PBE gives Pb$_6$S$_5$Se (C2/m) (at 2 GPa) a calculated VBM–CBM gap of 0.31 eV.
PBE predicts that the Al-Mn-Co compound Al$_2$MnCo (P4/mmm) has a net spin moment of 0.54 μ_B/atom.
PBEsol gives InGaAl3P5 (Imm2) (+1.2% biaxial strain in the (010) plane) a calculated VBM–CBM gap of 1.20 eV.
PBE gives CaF2 (Fm-3m) a frequency of the lowest Γ-point optical mode (negative values denote imaginary frequencies) of 227.7 cm-1.
SevenNet-l3i5+D3(BJ) (machine-learned potential) predicts that ordered In$_{0.5}$Ga$_{0.5}$S (P$\bar{6}$m2) has a formation energy of -0.64 eV per atom.
HSE06 predicts that RbCuTe (P4/nmm) (+0.5% biaxial strain in the (001) plane) has a calculated VBM–CBM gap of 1.19 eV.
PBEsol predicts that zinc chromite (ZnCr$_2$O$_4$) (I4$_1$/amd) has an aggregate compressional wave velocity V$_P$ of 7.165 km/s, a transverse elastic wave velocity in the polycrystal of 3.432 km/s and a θ$_D$ from elastic constants of 531.8 K.
LDA predicts that W2S3Te (Pmn21) has a calculated minimum direct band gap of 0.711 eV.
PBE predicts that GeSi2 (P-3m1) (-1.2% uniaxial strain along [1-100]) has a harmonic average of the effective mass of holes over crystal directions of 0.174 m_e.
PBEsol gives C54-titanium disilicide (at 6 GPa) (remark: without LO-TO splitting) a maximum zone-center phonon frequency (no LO-TO splitting) of 466 cm-1.
PBEsol gives the lanthanum vanadium bismuth oxide LaV$_2$BiO$_6$ (R32) a density of states within about 0.2 eV of the Fermi energy of 0.610 states/eV per atom, a spin polarisation near the Fermi level of 91.11 % and a maximum site-projected spin moment of 1.673 μB.
r2SCAN gives InAl$_3$P$_2$As$_2$ (Pmm2) a V/N of 22.9 Å3/atom.
revPBE predicts that the La-Ni-In compound LaNiIn$_2$ (Cmmm) has a density of states within about 0.2 eV of the Fermi energy of 0.753 states/eV per atom.
PBE gives wurtzite beryllium selenide a V/N of 17.4 Å3/atom.
r2SCAN predicts that the tantalum hafnium nitride TaHfN$_2$ (P3m1) has a density of states within about 0.4 eV of the Fermi energy of 0.538 states/eV per atom.
PBE gives L12 Ni$_3$Fe a bulk modulus B of 197 GPa.
PBEsol gives MoC2 (I4/mmm) (remark: without LO-TO splitting) a maximum zone-center phonon frequency (no LO-TO splitting) of 1276 cm-1.
PBE gives CdPbSeTe (P3m1) a formation energy of -0.42 eV per atom.
PBE predicts that the Pt-Ni-Cu compound PtNi$_2$Cu$_4$ (R3m) has a V/N of 12.4 Å3/atom.
LDA gives Ga4SeS3 (P3m1) (-1.2% uniaxial strain along [1-100]) a calculated VBM–CBM gap of 1.27 eV.
PBEsol gives rock-salt cerium monoxide (under biaxial strain of -0.5% in the (111) plane) a mean Fermi velocity ⟨v$_F$⟩ of 1.968 10⁵ m/s, a total energy per atom referenced to zero strain of 0.727 meV/atom and a mean in-plane normal stress in the tension-positive convention of -1.254 GPa.
LDA (VWN) gives WReSe$_2$Te$_2$ (P$\bar{6}$m2) a calculated VBM–CBM gap of 0.00 eV.
LDA gives the Ga-Pt compound Ga$_2$Pt (P4/mmm) a density of states within about 0.2 eV of the Fermi energy of 0.498 states/eV per atom and a mean Fermi velocity ⟨v$_F$⟩ of 7.221 10⁵ m/s.
GFN1-xTB (tight binding) predicts that WMoS$_3$Se (Cm) (under biaxial strain of -3% in the (100) plane) (remark: doubtful: it relaxed to a cell whose proportions differ from the given one's by over 8%) has a harmonic average of the effective mass of holes over crystal directions of 1.022 m_e, a total energy per atom referenced to zero strain of 21.39 meV/atom and a mean in-plane normal stress in the tension-positive convention of -6.868 GPa.